TASK predicts that a near-interface oxygen vacancy in the Al$_{2}$O$_{3}$/In-terminated InAs(001) stack (0.2 Å into the InAs from interface 2, the lower cation-terminated (001) face of InAs against Al2O3, at a site bonded to 1 Al + 2 In) (remark: one site in one model; shallow levels aren't counted; includes a wider rearrangement of the stack) has a charge state stable throughout the band gap of InAs of 2 e.